Simulation summary

bare InAs(110), etch step SF4(g) → 2 F (each on 1 In) + SF2 (on 1 As) (SF4 breaking its S-F bond), 1.57 nm² cell
functional: RPBE//r2SCAN+rVV10
remark: not checked against measurements; the saddle may be that of another motion
reaction barrier with respect to the path's starting point: 0.24 eV
ETS relative to the separated reactants: 0.24 eV
reverse barrier: 0.97 eV

β-Si3N4, Zr_Si center, neutral charge state
functional: r2SCAN + T-matrix
remark: not checked against measurements; this method makes the pure crystal's conductivity far too high
lowest phonon scattering resonance frequency (sharp or broad) from phase-shift analysis: 4.0 THz

cyclo[C(CH3)(O)CHCHCHCH](ads) → MeCp(ads) + O(ads) on Rh(100)
functional: harmonic transition-state theory on r2SCAN+rVV10//rev-vdW-DF2
remark: the same calculation in rev-vdW-DF2 missed its lab check on barriers
log10 k_fwd (s⁻¹) at 200 °C: 5.9
log10 k_fwd (s⁻¹) at 300 °C: 7.3
log10 k_fwd (s⁻¹) at 400 °C: 8.2
log₁₀(k_−1/s⁻¹), reverse step, per site with θ = 1 for each reacting adsorbate, T = 300 °C: -1.8

fluorinated (-111) surface of monoclinic HfO2 with 18.3 F atoms per nm², ligand transfer F* + SiHCl(CH3)2 → H* + SiFCl(CH3)2, which hands H to a top Hf atom (originally bonded to 5 F and 3 O), 1.31 nm^2 surface supercell
functional: RPBE//r2SCAN+rVV10
remark: r2SCAN+rVV10 missed its lab check on barriers; the starting site has a lower form; the surface is metastable, as it has a lower form
E(TS) − E(adsorbed state): 1.01 eV
ETS relative to the separated reactants: 1.46 eV
activation energy of the reverse reaction, measured from the adsorbed products: 0.28 eV

orthorhombic perovskite PbZrO3 (space group Pbam, no. 55), Sr_Zr center
functional: HSE06
shortest Sr–O bond length, q = 0: 2.33 Å
Sr dopant offset from the lattice site at q = 0: 0.24 Å
shortest Sr–O bond length, q = -2: 2.32 Å
Sr dopant offset from the lattice site at q = -2: 0.16 Å

Ti dopant at the coincidence-site-lattice interface between Rh(111) and two stacked graphene sheets, most open Rh site, substitutional, solute density 1 per 0.81 nm², matching ratio 13:16 surface cells, θ = 13.9°, graphene strain of -1.6% and -1.6%
functional: r2SCAN+rVV10
remark: not checked against measurements; an idealized interface, with no sites tried inside the graphene
segregation energy ΔE_seg from a bulk Rh substitutional site (negative if bound): 0.27 eV

GaEt3 adsorbed on amorphous Al2O3 with 7.2 F per nm², coverage 0.90 × 10¹⁴ cm⁻², molecular state
functional: RPBE-D3//r2SCAN+rVV10
remark: not checked against measurements; one small patch, and a learned potential made the glass; the surface is metastable, as it has a lower form; a bond of the surface opens
adsorption energy, negative when adsorption is favourable: -0.96 eV

bare non-crystalline InGaZnO4, one impact of a neutral 15 eV Ar atom, normal incidence, aimed at a point 0.1 Å from the middle of the widest gap between the top atoms, trajectory passing 1.13 Å from O 1.8 Å below the top and 1.83 Å from Zn 2.4 Å below the top, slab at 0 K, depth measured down from the host's highest atom, negative above it
functional: r2SCAN molecular dynamics
remark: one trajectory, not a mean; a learned potential made the glass
depth of the impinging particle after 1.3 fs of simulation time: -1.34 Å
depth of the impinging particle after 8.9 fs of simulation time: -0.69 Å
depth of the impinging particle after 16.7 fs of simulation time: -0.04 Å
depth of the impinging particle after 25.1 fs of simulation time: 0.60 Å
depth of the impinging particle after 34.9 fs of simulation time: 1.18 Å
depth of the impinging particle after 46.1 fs of simulation time: 1.69 Å